Calculated properties

| compound | system | method | remark | result |
|---|---|---|---|---|
| amorphous In-Zn oxide (In:Zn = 2:1) | In atom (bonded to 6 O; 3.94 Å from the defect) at interstitial H (charge +1; as a hydroxyl; nearest metals Zn at 2.4 Å, Zn at 2.5 Å, In at 2.6 Å, Zn at 2.6 Å and Zn at 3.0 Å) | r²SCAN | such values missed their lab check, which had only other elements; a learned potential made the glass | quadrupole coupling constant C_Q of ¹¹⁵In -232 MHz; quadrupolar asymmetry 0.31 |
| α-cristobalite SiO2(101) with 4.9 single silanols per nm² | reaction O-VO(OiPr)2* + H2O + H2O → O-VO(OH)(OiPr)* + iPrOH + H2O (co-reactant's ligand exchange; following O-H* + VO(OiPr)3 → O-VO(OiPr)2* + iPrOH; the grafted V is bonded to one O of the surface), 1.63 nm² cell | transition-state theory on rev-vdW-DF2//r²SCAN+rVV10 | r2SCAN+rVV10 missed its lab check on barriers; a higher saddle may lie on the way; the products lie above the transition state | log10 k (s⁻¹) for barrier crossing from the adsorbed state, 100 °C 1.7; log10 k (s⁻¹) for barrier crossing from the adsorbed state, 200 °C 3.7; log10 k (s⁻¹) for barrier crossing from the adsorbed state, 300 °C 5.0; log10 k (s⁻¹) for barrier crossing from the adsorbed state, 400 °C 5.9 |